Computed values

the K + Ba system (two neutral atoms in free space) (lowest-lying state found, unrestricted orbitals) was studied in scalar-relativistic r²SCAN, where its twice the total spin projection (2S_z) at 0.8 Å equals 1, its twice the total spin projection (2S_z) at 0.9 Å equals 1, its twice the total spin projection (2S_z) at 1 Å equals 3, its twice the total spin projection (2S_z) at 1.1 Å equals 5, its twice the total spin projection (2S_z) at 1.2 Å equals 3 and its twice the total spin projection (2S_z) at 1.3 Å equals 3. the S + Hf system (two neutral atoms in free space) (lowest-lying state found, unrestricted orbitals) was studied in scalar-relativistic r²SCAN (remark: spin-contaminated, so the true ground state's may differ), where its twice the total spin projection (2S_z) at 1.1 Å equals 0.00, its twice the total spin projection (2S_z) at 1.3 Å equals 2, its twice the total spin projection (2S_z) at 1.4 Å equals 0.00, its twice the total spin projection (2S_z) at 1.5 Å equals 0.00, its twice the total spin projection (2S_z) at 1.6 Å equals 0.00 and its twice the total spin projection (2S_z) at 1.8 Å equals 0.00. the Br + Ta system (two neutral atoms in free space) (lowest-lying state found, unrestricted orbitals) was studied in scalar-relativistic MP2 (remark: unlike r2SCAN's), where its twice the total spin projection (2S_z) at 1.3 Å equals 2, its twice the total spin projection (2S_z) at 1.4 Å equals 2, its twice the total spin projection (2S_z) at 1.5 Å equals 2 and its twice the total spin projection (2S_z) at 1.6 Å equals 2. Within scalar-relativistic r²SCAN, an isolated neutral Os–Os atom pair (lowest-lying state found, unrestricted orbitals) is found to have a twice the total spin projection (2S_z) at 1 Å of 4, a twice the total spin projection (2S_z) at 1.1 Å of 4, a twice the total spin projection (2S_z) at 1.2 Å of 4, a twice the total spin projection (2S_z) at 1.3 Å of 2, a twice the total spin projection (2S_z) at 1.4 Å of 2 and a twice the total spin projection (2S_z) at 1.5 Å of 2. an isolated neutral N–N atom pair (lowest-lying state found, unrestricted orbitals) was studied in scalar-relativistic MP2 (remark: unlike r2SCAN's), where its twice the total spin projection (2S_z) at 0.05 Å equals 0.00 and its twice the total spin projection (2S_z) at 0.25 Å equals 0.00. Within scalar-relativistic r²SCAN, the Y + Hf system (two neutral atoms in free space) (lowest-lying state found, unrestricted orbitals) is found to have a twice the total spin projection (2S_z) at 0.35 Å of 3, a twice the total spin projection (2S_z) at 0.4 Å of 1, a twice the total spin projection (2S_z) at 0.45 Å of 1, a twice the total spin projection (2S_z) at 0.5 Å of 1, a twice the total spin projection (2S_z) at 0.6 Å of 1 and a twice the total spin projection (2S_z) at 0.7 Å of 1. the Ne + In system (two neutral atoms in free space) (lowest-lying state found, unrestricted orbitals) was studied in scalar-relativistic r²SCAN, where its twice the total spin projection (2S_z) at 1.1 Å equals 1, its twice the total spin projection (2S_z) at 1.2 Å equals 1, its twice the total spin projection (2S_z) at 1.3 Å equals 1, its twice the total spin projection (2S_z) at 1.4 Å equals 1, its twice the total spin projection (2S_z) at 1.5 Å equals 1 and its twice the total spin projection (2S_z) at 1.6 Å equals 1. the Y + Te system (two neutral atoms in free space) (lowest-lying state found, unrestricted orbitals) was studied in scalar-relativistic LDA (remark: unlike r2SCAN's), where its twice the total spin projection (2S_z) at 1.6 Å equals 1. the Nb + La system (two neutral atoms in free space) (lowest-lying state found, unrestricted orbitals) was studied in scalar-relativistic CCSD(T) (remark: less sure, as one determinant describes the pair poorly; unlike r2SCAN's), where its twice the total spin projection (2S_z) at 2 Å equals 2. Within scalar-relativistic r²SCAN, the F + Si system (two neutral atoms in free space) (lowest-lying state found, unrestricted orbitals) is found to have a twice the total spin projection (2S_z) at 0.1 Å of 3, a twice the total spin projection (2S_z) at 0.125 Å of 3, a twice the total spin projection (2S_z) at 0.15 Å of 1, a twice the total spin projection (2S_z) at 0.2 Å of 1, a twice the total spin projection (2S_z) at 0.25 Å of 1 and a twice the total spin projection (2S_z) at 0.3 Å of 1. the Ni + I system (two neutral atoms in free space) (lowest-lying state found, unrestricted orbitals) was studied in scalar-relativistic ωB97M-V (remark: unlike r2SCAN's), where its twice the total spin projection (2S_z) at 0.35 Å equals 3. Within scalar-relativistic r²SCAN, an isolated pair of neutral Mo and I atoms (lowest electronic state found, spin-unrestricted) is found to have a twice the total spin projection (2S_z) at 0.35 Å of 1, a twice the total spin projection (2S_z) at 0.4 Å of 1, a twice the total spin projection (2S_z) at 0.45 Å of 3, a twice the total spin projection (2S_z) at 0.5 Å of 5, a twice the total spin projection (2S_z) at 0.6 Å of 3 and a twice the total spin projection (2S_z) at 0.7 Å of 1. Within scalar-relativistic Hartree-Fock, the Fe + In system (two neutral atoms in free space) (lowest-lying state found, unrestricted orbitals) (remark: unlike r2SCAN's) is found to have a twice the total spin projection (2S_z) at 2 Å of 7. the Ir + Hg system (two neutral atoms in free space) (lowest-lying state found, unrestricted orbitals) was studied in scalar-relativistic r²SCAN, where its twice the total spin projection (2S_z) at 1.1 Å equals 1, its twice the total spin projection (2S_z) at 1.3 Å equals 1, its twice the total spin projection (2S_z) at 1.4 Å equals 1, its twice the total spin projection (2S_z) at 1.5 Å equals 1, its twice the total spin projection (2S_z) at 1.6 Å equals 1 and its twice the total spin projection (2S_z) at 1.8 Å equals 1. the Te + I system (two neutral atoms in free space) (lowest-lying state found, unrestricted orbitals) was studied in scalar-relativistic CCSD(T) (remark: unlike r2SCAN's), where its twice the total spin projection (2S_z) at 0.9 Å equals 3. Within scalar-relativistic r²SCAN, the Mg + Ga system (two neutral atoms in free space) (lowest-lying state found, unrestricted orbitals) is found to have a twice the total spin projection (2S_z) at 2 Å of 1, a twice the total spin projection (2S_z) at 2.2 Å of 1, a twice the total spin projection (2S_z) at 2.4 Å of 1 and a twice the total spin projection (2S_z) at 2.6 Å of 1. Within scalar-relativistic r²SCAN, the Ne + Te system (two neutral atoms in free space) (lowest-lying state found, unrestricted orbitals) is found to have a twice the total spin projection (2S_z) at 0.5 Å of 0.00, a twice the total spin projection (2S_z) at 0.6 Å of 0.00, a twice the total spin projection (2S_z) at 0.7 Å of 0.00, a twice the total spin projection (2S_z) at 0.8 Å of 0.00, a twice the total spin projection (2S_z) at 0.9 Å of 0.00 and a twice the total spin projection (2S_z) at 1 Å of 0.00. the Ni + Tc system (two neutral atoms in free space) (lowest-lying state found, unrestricted orbitals) was studied in scalar-relativistic r²SCAN, where its twice the total spin projection (2S_z) at 0.7 Å equals 3, its twice the total spin projection (2S_z) at 0.8 Å equals 3, its twice the total spin projection (2S_z) at 0.9 Å equals 3, its twice the total spin projection (2S_z) at 1 Å equals 3, its twice the total spin projection (2S_z) at 1.1 Å equals 1 and its twice the total spin projection (2S_z) at 1.2 Å equals 1. Within scalar-relativistic r²SCAN, an isolated pair of neutral Li and Sc atoms (lowest electronic state found, spin-unrestricted) is found to have a twice the total spin projection (2S_z) at 1.3 Å of 2, a twice the total spin projection (2S_z) at 1.4 Å of 2, a twice the total spin projection (2S_z) at 1.5 Å of 2, a twice the total spin projection (2S_z) at 1.6 Å of 2 and a twice the total spin projection (2S_z) at 1.8 Å of 2. Within scalar-relativistic r²SCAN, the Be + Ne system (two neutral atoms in free space) (lowest-lying state found, unrestricted orbitals) is found to have a twice the total spin projection (2S_z) at 0.25 Å of 2, a twice the total spin projection (2S_z) at 0.3 Å of 2, a twice the total spin projection (2S_z) at 0.35 Å of 2, a twice the total spin projection (2S_z) at 0.4 Å of 2, a twice the total spin projection (2S_z) at 0.45 Å of 0.00 and a twice the total spin projection (2S_z) at 0.5 Å of 0.00. Within scalar-relativistic Hartree-Fock, the Al + P system (two neutral atoms in free space) (lowest-lying state found, unrestricted orbitals) (remark: unlike r2SCAN's) is found to have a twice the total spin projection (2S_z) at 0.125 Å of 2, a twice the total spin projection (2S_z) at 0.45 Å of 2 and a twice the total spin projection (2S_z) at 1.8 Å of 2. Within scalar-relativistic r²SCAN, an isolated pair of neutral Te and La atoms (lowest electronic state found, spin-unrestricted) (remark: spin-contaminated, so the true ground state's may differ) is found to have a twice the total spin projection (2S_z) at 0.9 Å of 3. the Rb + Cd system (two neutral atoms in free space) (lowest-lying state found, unrestricted orbitals) was studied in scalar-relativistic PBE0 (remark: unlike r2SCAN's), where its twice the total spin projection (2S_z) at 0.4 Å equals 1. the B + Mn system (two neutral atoms in free space) (lowest-lying state found, unrestricted orbitals) was studied in scalar-relativistic CCSD(T) (remark: less sure, as one determinant describes the pair poorly; unlike r2SCAN's), where its twice the total spin projection (2S_z) at 1.5 Å equals 2.